{"formula": "Mo8SiGe3", "sg": "P422", "xc": "PET-MAD-S 1.6 (machine-learned potential)", "volume [Å³/atom]": 15}
{"formula": "cubic BAs", "sg": "F-43m", "xc": "r2SCAN", "calculated smallest direct gap [eV]": 3.439, "measured": "smallest direct gap 4.12 eV (298 K, ellipsometry)"}
{"formula": "SnTiHf2C4", "sg": "P3m1", "xc": "MACE-MPA-0+D3(BJ) (machine-learned potential)", "bulk modulus [GPa]": 134}
{"formula": "VRuPtAu", "sg": "Pmmm", "xc": "PBEsol", "Poisson's ratio (Hill average)": 0.295, "longitudinal speed of sound in a polycrystal [km/s]": 5.159, "transverse speed of sound in a polycrystal [km/s]": 2.781, "elastic Debye temperature [K]": 379.4}